Computed values

Zn₃Pt in Pmmn, Pd_Pt, site fraction 1/8; DFT-r2SCAN; near-Fermi-level density of states (DOS, window half-width ≈ 0.4 eV): 0.261 states/eV per atom
Ca2Y3S6 in C2/m, neutral Ca-on-Y antisite (site 1 of 2), 33-atom cell; HISS; near-Fermi-level density of states (DOS, window half-width ≈ 0.4 eV): 0.173 states/eV per atom
InCa₃NSb₂ in Immm, neutral Vac_In, supercell size: 35 atoms; HISS; near-Fermi-level density of states (DOS, window half-width ≈ 0.4 eV): 0.450 states/eV per atom
Y3Zr3TaN8 in R-3m; optB88-vdW; near-Fermi-level density of states (DOS, window half-width ≈ 0.4 eV): 0.182 states/eV per atom